Calculations on GeSi2C2Sn [P3m1, No. 156] with PBE+D3(BJ) (remark: doubtful: it includes the strain energy of another functional's geometry) yield a formation enthalpy of 0.41 eV per atom.
Calculations on a 2D sheet of ordered MoSe1.4Te0.6 [Cm, No. 8] (2 layers) with PBE+D3(BJ) yield a cleavage energy of 0.60 J m⁻².
With PBE, we obtain for HfNbN2 (hafnium niobium nitride) [P-6m2, No. 187] a bulk modulus of 286 GPa.
Calculations on K-site Sr (Sr_K) in KLiTe (potassium lithium telluride) [P4/nmm, No. 129] (1 in 8) with PBEsol yield a unit cell dimension a of 4.767 angstrom, a lattice parameter c of 7.713 angstrom, an average nearest-neighbor distance at the 9-coordinate dopant site of 3.457 angstrom and a relative variation of the volume per atom of 0.559 %.
Calculations on a neutral Cu interstitial in NiSb2O4 [P42/mbc] (28-atom cell) with PBEsol+U (remark: not the ground state; doubtful: the moment doesn't fit the electron count, so bands are partly filled on this k-mesh) yield a total magnetization of the cell of 7.667 Bohr magnetons and a maximum local spin moment of 1.793 Bohr magnetons.
With revTPSS, we obtain for the (100) surface of MgZnO2 [Pmmn] (6.1 Å film) (remark: doubtful: the cells may differ in a second way, such as a distortion that only some of them made, so their differences needn't come from the stated change) a valence band maximum below the vacuum level of 4.41 eV.
With r2SCAN, we obtain for FeNiB2 (iron nickel boride) [Pmn21, No. 31] (remark: doubtful) a density of electronic states g(E) within roughly 0.2 eV on either side of the Fermi level of 0.268 states/eV per atom.
With PET-OMAD-S (machine-learned potential), we obtain for Zr3CP [R3c] an elastic stiffness c44 of 90.40 GPa and a highest zone-center phonon frequency of the computed cell of 521.7 cm^-1.
With WC, we obtain for a (11-20)-oriented AlInPAs surface [P3m1, No. 156] (6.1 Å film) a calculated direct band gap of 1.385 eV.
Calculations on a 2D sheet of ordered Hf0.5Ti0.5Se2 [C2/m, No. 12] (1 layer) with LDA yield a vacuum work function of 5.57 eV.
With r2SCAN, we obtain for the (11-20) surface of Ag2In [R3m] (4.5 Å film) (remark: doubtful) a density of electronic states g(E) within roughly 0.2 eV on either side of the Fermi level of 0.484 states/eV per atom.
With PET-OMAD-S+D3(BJ) (machine-learned potential), we obtain for a sheet of WSTe [P-3m1] (3 layers) a cleavage energy of 0.96 J m⁻².
Calculations on intermetallic Mo3Ru [Fm-3m, No. 225] with PBE yield a Debye temperature from elastic constants of 382.8 K.
Calculations on a (100)-oriented Si3CGe2 surface [Imm2, No. 44] (3.6 Å film) with PET-MAD-S 1.6 (machine-learned potential) yield a specific surface energy of 0.98 J m⁻².
With r2SCAN, we obtain for a (110)-oriented CsCl-type HgLi surface (4.6 Å film) a specific surface energy of 0.57 J m⁻².
With PBE, we obtain for N-site O (O_N) in ScN (scandium nitride) [I4/mmm, No. 139] (under -3% of biaxial strain in the (001) plane, 1 in 16) a unit cell dimension a of 3.094 angstrom, a lattice parameter c of 4.595 angstrom, an average nearest-neighbor distance at the 6-coordinate dopant site of 2.259 angstrom and a relative variation of the volume per atom of -0.122 %.